At the r2SCAN+rVV10 level, the (0001) surface of CaCoSc₂SbI₄ [#160] (spin-unpolarized) shows an E_surf of 0.10 J/m².

At the r2SCAN+rVV10 level, CsB3H [I4/mmm] shows a theoretical density of 3.75 g/cm^3, a formation energy with respect to competing phases of -118 meV per atom and an energy of cohesion of 4.70 eV atom⁻¹.

According to r2SCAN, V2Re [I4/mmm] has a magnetic moment per atom of 0.00 μ_B/atom.

At the r2SCAN level, Rb₄YSc₃S₈ [#166] shows a magnetic moment per atom of 0.00 μ_B/atom.